Computed values

We ran HSE06 on Mg3Hf2TiIr3Al3 (Imm2) ((001) plane strained biaxially by -0.75%) and found that its calculated minimum direct energy gap is 1.808 eV. When Heusler TiCo2Al (Fm-3m) (-1% strain applied along the [110] axis) is calculated with PBEsol, the lowest zone-center optical phonon frequency (negative if imaginary) is 223.8 cm⁻¹.